First-principles data

compound, symmetry, case, functional, remark, result
MnPt₃Cu, Cmcm, "(001) surface, 3.9 Å film", HSE06 hybrid DFT, not the ground state; doubtful: it includes the strain energy of another functional's geometry, specific surface energy 1.93 J m-2
CoNi₂Zn, I4/mmm, "Ir substituting for Co, 1 in 8", r2SCAN meta-GGA, -, cell length a 3.616 Å; c-axis lattice parameter 6.942 Å; mean dopant-site bond length (CN = 12) 2.554 Å; relative variation of the volume per atom 1.202 %